Computed values

| Compound | Space group | System | Method | Result |
|---|---|---|---|---|
| tetragonal Cs2I4Se | I4/mmm, tetragonal | - | HSE06 hybrid DFT | calculated smallest direct gap 2.631 eV |
| Ge2BiGaTe5 | Cm | on the lattice of Ge2BiSbTe5 | PET-OMat-S (machine-learned potential) | lowest Γ-point phonon frequency excluding acoustic modes (imaginary reported as negative) -92.97 1/cm |
| rhombohedral divanadium trisulfide | R-3c, rhombohedral | - | GAM | DOS near EF (about ±0.2 eV) 0.916 states/eV per atom |
| orthorhombic Hg4S4TeZn | Imm2, orthorhombic | lattice parameters set to Cd4ZnS4Te values | HSE06 hybrid DFT | calculated smallest direct gap 0.208 eV |
| trigonal Ge5SiSn2 | P3m1, trigonal | -1.5% strain applied along the [0001] axis | PET-OMat-S (machine-learned potential) | lowest Γ-point phonon frequency excluding acoustic modes (imaginary reported as negative) 37.39 1/cm |
| cubic Hf2RuCu intermetallic | Fm-3m, cubic | +1.6% strain applied along the [110] axis | r2SCAN+SOC | DOS near EF (about ±0.2 eV) 0.653 states/eV per atom; mean Fermi velocity ⟨vF⟩ 3.648 10⁵ m/s; energy difference ΔE with respect to the unstrained lattice 1.947 meV atom⁻¹; tension-positive uniaxial stress 2.366 GPa |
| orthorhombic HfTiGe4 (hafnium titanium germanide) | Amm2, orthorhombic | +2.4% biaxial (001) strain at constant perpendicular cell length | r2SCAN meta-GGA | average nearest-neighbor distance ⟨dNN⟩ 2.690 Å; smallest first-neighbour distance of titanium 2.758 Å; largest Ti–ligand distance in the first coordination shell 3.052 Å |
| orthorhombic Br2Cl2F4KRb3 | Amm2, orthorhombic | - | DFT (PBEsol) | Voigt–Reuss–Hill shear modulus 8.26 GPa; E_Hill 21.92 GPa; maximum zone-centre phonon frequency ω_max of the modelled cell 359.6 1/cm; alloy formation enthalpy from the Amm2 parent compounds KRb3Cl4F4 and KRb3Br4F4 -4.834 meV atom⁻¹; Poisson's ratio νH in the Hill approximation 0.327; polycrystalline longitudinal sound velocity 3.086 km s⁻¹ |
| orthorhombic tantalum disilicide | Fddd, orthorhombic | - | SCAN | DOS near EF (about ±0.4 eV) 0.259 states/eV per atom |
| tetragonal Hg3SSe2 | I-4m2, tetragonal | lattice parameters set to Cd3SSe2 values | r2SCAN meta-GGA | calculated band gap 0.00 eV |
| rhombohedral SSiY2 | R-3m, rhombohedral | - | DFT-LDA | DOS near EF (about ±0.2 eV) 0.300 states/eV per atom; mean Fermi velocity ⟨vF⟩ 4.223 10⁵ m/s |
| Ca4O3S | I-42m | at 12 GPa | r2SCAN meta-GGA | static k value 9.7 |